Calculated properties

formula, symmetry, case, functional, remark, result
"aqueous-phase rupture of the Si–O linkage in Si(OSiH₃)₃-OSiH₃, a cluster mimicking SiO₂, by HF₂⁻ in the presence of NH₄⁺", -, "3 further explicit waters, etchant at 1 mol/L, its parts already together, associative path", ωB97M-V/C-PCM//B3LYP-D4, this method missed its lab check; the change with temperature is unreliable, lg(k/s⁻¹) per bond from Eyring theory at 80 °C and c(preassociated etchant) = 1 mol/L 0.7
ferroelectric Pca2_1 Hf₀.₅Zr₀.₅O₂(001) film sandwiched between N-terminated TiN(111) electrodes under short-circuit conditions, -, "8 cation planes thick, ordered alloy, rock-salt TiN strained to fit the film, abrupt single-domain model, polarization counted from cubic fluorite, with 1 O added for each outermost cation at its top interface, polarized away from the top interface", spin-polarized r2SCAN+rVV10 on geometries relaxed without spin, not checked against measurements; an electrode reconstructed; an electrode reconstructed in the reference capacitor; includes any change in the interface's reconstruction, "energy relative to the stoichiometric interface (O₂ reference at 0 K, uncorrected) -2.71 eV per O added"
"SiH₂Cl₂* → SiHCl₂* + H* elementary reaction on Si-terminated PtSi ((011) facet, axes b < a < c) with an F precoverage of 5.1 per nm²", -, 1.58 nm² cell, optB88-vdW//rev-vdW-DF2, the same calculation in rev-vdW-DF2 missed its lab check on clean surfaces' barriers; it binds differently on the clean surface, "coverage-induced shift of the transition-state energy from its clean-surface value, both relative to the gas phase 0.17 eV"
(001)-oriented polar orthorhombic Hf₀.₅Zr₀.₅O₂ (space group Pca2_1) between short-circuited (110)-oriented tungsten electrodes, -, "8 cation planes thick, ordered alloy, bcc W strained to fit the film, abrupt single-domain model, polarization counted from cubic fluorite, with Hf in place of all the outermost cations at its top interface, polarized toward the top interface", PBEsol with a finer k-mesh on r2SCAN+rVV10 geometries, the same calculation in HSE06 missed its lab check, electron barrier height for polarization directed away from the interface 1.30 eV; Schottky barrier for electrons Φ_Bn (P toward the contact) 1.71 eV; p-type Schottky barrier with polarisation pointing away from the interface 2.75 eV; p-type SBH (polarization into the interface) 2.34 eV
aluminium nitride (AlN), -, "Li–Sc complex (Li_Al–Sc_Al), charge -1, spin 1/2, about Cs symmetry", PBEsol on HSE06 geometries, -, total net spin on aluminum atoms 0.02 electrons; total net spin on lithium atoms 0.02 electrons; total net spin on nitrogen atoms 0.95 electrons; total net spin on scandium atoms 0.00 electrons
zinc-blende GaAs, F-43m, "As on Ga's site next to Sn on Ga's site, charge 0, spin 1/2, about Cs symmetry", r2SCAN on HSE06 geometries, -, total net spin on arsenic atoms 0.83 electrons; total net spin on gallium atoms 0.16 electrons; total net spin on tin atoms 0.01 electrons
O₂* dissociation to 2 O* on Ir(111) pre-covered with 7.8 Cl atoms/nm², -, 1.03 nm² cell, rev-vdW-DF2, "the layer rearranges into a higher form than its reference, and a lower one may exist; the search may have missed a lower arrangement of the layer", "transition-state O–O bond length for the bond being broken 1.71 Å; imaginary frequency of the transition state (magnitude, rigid slab) 370 cm-1; net Bader charge on the adsorbate in the activated complex -0.84 e; ZPE correction to E_a,fwd -0.03 eV"
α-cristobalite SiO2(101) with 2.4 OSiMe3 and 2.4 OH per nm², -, "band of the O-H stretch of weakly hydrogen-bonded OH bonded to Si (one mode per cell) at the reacting site after the step O-H* + HfCl4 → O-HfCl3* + HCl, 1.6 nm² cell", GGA-PBEsol, "not checked against measurements; one of several forms of this termination; the product may have lower forms; rough, from few k-points", "infrared band strength per cell, summed over the two in-plane axes 230 km/mol"
germanium (Ge), -, "Bi–C complex (Bi_Ge–C_Ge), at the measured lattice, charge 0, C3v symmetry, local vibrational mode: the 2nd highest of 2", r²SCAN, "the cell may be too small; less sure, as it changed much with one k-point", harmonic vibrational wavenumber 331 cm-1; harmonic frequency with ¹³C substituted for ¹²C at the defect C atom 323 cm-1
SiC, F-43m, "in uniaxial strain normal to (111), lateral lattice held", GGA-PBEsol, not checked against measurements, "theoretical strength σ_th without Poisson contraction (uniaxial strain, first Cauchy stress peak) 47.4 GPa; engineering tensile strain at peak stress 15 %"
reaction of SiI₃CH₃ with HI to form SiI₄ and CH₄ in the gas phase, -, -, ωB97M-V//ωB97X-D3(BJ), -, "κ_Eckart (highest TS, 100 °C) 1.2; κ_Eckart (highest TS, 200 °C) 1.1; κ_Eckart (highest TS, 300 °C) 1.1; κ_Eckart (highest TS, 400 °C) 1.1"
amorphous-phase GeS₂, -, one Xe atom, rev-vdW-DF2 on r2SCAN+rVV10 geometries, not checked against measurements; a learned potential made the glass, "insertion energy at the most favorable site (from the gas phase, negative when bound, median across 5 cells) -0.15 eV"
CH3CH(CH3)NC(CH3)NC(CH3)CH3 adsorbed on Al-terminated NiAl(100), -, -, r2SCAN+rVV10//rev-vdW-DF2, the same calculation in rev-vdW-DF2 missed its lab check, "E_ads (negative if bound) -3.79 eV; energy of formation from CH₄(g), NH₃(g) and H₂(g) 5.16 eV"
near-interface Zn_Si in an a-SiO₂/a-InGaZnO₄ stack, -, "1.0 Å into the amorphous SiO2 from interface 1, at a site bonded to 4 O", r²SCAN, one site in one model; a metastable level in HSE06; includes a wider rearrangement of the stack; involves a charge at which the stack's own anions bond to each other; not converged with the cell's size; the same calculation in HSE06 missed its lab check, "E(+1/0) − E_V, with E_V of amorphous InGaZnO₄ 1.17 eV"
gaseous Zn(OSiMe3), -, name: (trimethylsiloxo)zinc, binary-encounter-Bethe (BEB) theory on G0W0 levels//ωB97X-D3(BJ), not checked against measurements, total cross section for ionization by electron impact at 70 eV 17.9 Å²; total cross section for ionization by electron impact at 100 eV 17.5 Å²; total cross section for ionization by electron impact at 200 eV 14.2 Å²; total cross section for ionization by electron impact at 500 eV 8.69 Å²; total cross section for ionization by electron impact at 1000 eV 5.41 Å²
rutile titanium(IV) oxide, P4₂/mnm, "Ir-on-Ti substitution, net spin 2 μB at charge +1 and 1 μB at charge 0", HSE, depends on the cell's size; such values missed their lab check, "E_rel (q = +1, from the q = 0 geometry) 0.72 eV; Huang–Rhys factor in charge state +1, starting from the geometry of charge state 0 22; effective phonon energy at charge +1, +1/0 configuration coordinate 24 meV; E_rel (q = 0, from the q = +1 geometry) 0.70 eV; Huang–Rhys factor in charge state 0, starting from the geometry of charge state +1 22; effective phonon energy at charge 0, +1/0 configuration coordinate 23 meV"
"In-Ga-Zn oxide (amorphous, 2:1:2 metal atomic ratio)", -, "O atom (bonded to 2 In and 1 Ga; 2.90 Å from the defect) at interstitial H (charge -1; as H on metal; nearest metals Zn at 1.7 Å, Zn at 1.8 Å, In at 3.0 Å, Ga at 3.0 Å and In at 3.2 Å)", r²SCAN, such values missed their lab check; a learned potential made the glass; usually not the lowest form at this charge, NQCC C_Q for ¹⁷O 4.71 MHz; η_Q 0.33
transition state for gas-phase ligand exchange between Si(CH₃)₃(OCH₃) and Al(CH₃)₃ to give Si(CH₃)₄ and Al(CH₃O)(CH₃)₂, -, singlet path, ωB97X-D3(BJ), -, Si-O distance (breaking bond) 1.89 Å; Mayer bond index of the breaking Si···O bond 0.57; Al-C distance (breaking bond) 2.08 Å; Mayer bond index of the breaking Al···C bond 0.62; length of the forming Si–C bond 2.31 Å; Si–C Mayer bond order (forming bond) 0.52
gaseous Co(HCOO)Cl, -, -, ωB97X-D3(BJ), -, dipole moment μ 3.04 D
SiMe3(NMe2) adsorbed on bare amorphous Al2O3, -, "coverage 0.90 per nm², intact", rev-vdW-DF2//r2SCAN+rVV10, "not checked against measurements; one small patch, and a learned potential made the glass; at best metastable, as a reacted form is lower in r2SCAN+rVV10", adsorption energy E_ads (negative = exothermic) -1.76 eV
zinc monoxide (ZnO), -, "In–vacancy complex (In_Zn–V_Zn), in its lowest form at each charge", HSEsol, not checked against measurements, "P_min (q = -1, E_F at VBM), lowest principal value of the elastic dipole tensor P_ij (P > 0 for expansion) -1.0 eV; middle of the three eigenvalues of the elastic dipole P, charge state q = -1, Fermi level pinned at the VBM, P > 0 for expansion 6.7 eV; largest elastic dipole eigenvalue at charge -1, Fermi energy at the valence-band maximum (positive if the lattice expands) 6.8 eV"
"In-Ga-Zn oxide (amorphous, 5:1:3 metal atomic ratio)", -, "O atom (bonded to 2 In, 1 Ga and 1 Zn; 3.59 Å from the defect) at an O vacancy holding one H (charge -1; as H on metal; the missing O was bonded to 3 In and 1 Zn; nearest metals In at 1.6 Å, In at 2.0 Å, Zn at 2.1 Å, In at 2.7 Å and In at 3.4 Å)", LAK on r2SCAN geometries, "such values missed their lab check; a learned potential made the glass; it may ionize in a larger cell; metals trap two of the electrons, and in HSE06 such forms are almost never as stable as charge +1", NQCC C_Q for ¹⁷O 3.61 MHz
solid Dy(C10H10F7O2)3(bipy) (C10H10F7O2 has SMILES CC(C)(C)C(=O)C=C([O-])C(F)(F)C(F)(F)C(F)(F)F), -, "molecular crystal, space group P21/c, 4 formula units per primitive cell", rev-vdW-DF2, this method missed its lab check on differences between like compounds; this functional's sublimation energies depend on the pseudopotentials, electronic energy change on sublimation (no vibrational terms) 192.9 kJ mol⁻¹; Δ_subH at 298 K (approximated by static Δ_subE − 2RT) 188.0 kJ mol⁻¹; negative of the intermolecular lattice energy 214.8 kJ mol⁻¹; negative of the monomer deformation energy in the crystal (−E_def) -21.9 kJ mol⁻¹
reaction of SiF(OCH₃)₃ with CH₃OH to form Si(OCH₃)₄ and HF in the gas phase, -, -, ωB97X-D3(BJ), -, "bond length r(Si–F) (reactant 1, reacting bond) 1.60 Å; Si–F Mayer bond order in the first reactant (reacting bond) 1.10; q(Si) (Hirshfeld, reactant 1) 0.57 e; separation between the H and O atoms of the second reactant's reacting bond 0.96 Å; H-O Mayer BO (reacting bond, reactant 2) 0.98"
reaction Rh(acac)(CO)2* + O* → Rh(acac)(CO)* + CO2* on Rh(211) precovered with 7.9 O per nm², -, "1.78 nm² cell, acac: acetylacetonate", RPBE//rev-vdW-DF2, "the surface itself rearranges; the layer rearranges into a higher form than its reference, and a lower one may exist; the barrier may be too high, as the path starts above the reactants' lowest state; the barrier may be too low, as DFT didn't follow the whole path; DFT didn't follow the whole path", activation barrier from reactants adsorbed at infinite separation 3.30 eV
gas-phase dissociation SbCl2(OSiMe3) → SbCl(OSiMe3) + Cl, -, -, PBE0-D3(BJ)//ωB97X-D3(BJ), not checked against measurements, energy required to break the bond at T = 0 K 3.53 eV
aqueous cleavage of the Ge-O bond of Ge(GeH3)3-OH (a cluster model of germanium) by HF2⁻, -, "3 further explicit waters, etchant at 1 mol/L, associative path", ωB97M-V/C-PCM//B3LYP-D4, this method missed its lab check, "overall free-energy barrier ΔG‡ (25 °C, largest climb from the reactants or any earlier minimum) 45.6 kJ mol⁻¹; log10 of the Eyring rate constant per bond (s⁻¹) at 25 °C and 1 M etchant 4.8"
interstitial Cl in amorphous In-Ga oxide (In:Ga = 1:2), -, mean over sites, HISS + transition-state theory with r2SCAN prefactors, a learned potential made the glass; not checked against measurements; a lower hop is often missed; one hop doesn't show how mobile it is, "log₁₀ of the minimum-barrier Cl site-to-site hop rate (per s), charge -1, at 100 °C -8.3; log₁₀ of the minimum-barrier Cl site-to-site hop rate (per s), charge -1, at 250 °C -2.2; log₁₀ of the minimum-barrier Cl site-to-site hop rate (per s), charge -1, at 400 °C 1.2"
gaseous Zr(MeCp)2, -, name: bis(methylcyclopentadienyl)zirconium, G0W0@ωB97X-D3(BJ)//ωB97X-D3(BJ), not checked against measurements, "binding energy of occupied level 19, counted from the highest, with levels of like energy grouped 22.1 eV; binding energy of occupied level 20, counted from the highest, with levels of like energy grouped 23.6 eV; binding energy of occupied level 21, counted from the highest, with levels of like energy grouped 26.4 eV; binding energy of occupied level 22, counted from the highest, with levels of like energy grouped 33.2 eV; binding energy of occupied level 23, counted from the highest, with levels of like energy grouped 34.4 eV; binding energy of occupied level 24, counted from the highest, with levels of like energy grouped 35.0 eV"
gaseous Y(OH)3, -, name: trihydroxoyttrium, G0W0@ωB97X-D3(BJ)//ωB97X-D3(BJ), not checked against measurements, "binding energy of occupied level 7, counted from the highest, with levels of like energy grouped 32.7 eV"
molybdenum monocarbide (MoC), P6̄m2, "vacancy-assisted Ga migration, on Mo's site, paired with a vacancy of Mo", RPBE on r2SCAN geometries, not checked against measurements; the host rearranges differently round the pair and the lone vacancy, impurity–vacancy binding energy (positive if attractive) 0.76 eV
polar o-phase (Pca21) Hf₀.₇₅Zr₀.₂₅O₂ containing uncompensated O vacancies at a site concentration of 6.25%, -, "stress-free, one quasi-random Hf24Zr8O60 cell, lowest unconstrained path found for polarization reversal in 32 formula units", HSE06 on r2SCAN+rVV10 geometries, not checked against measurements; the saddle is unconfirmed; a path that begins at a vacancy wasn't tried, ferroelectric switching barrier 70.3 meV per formula unit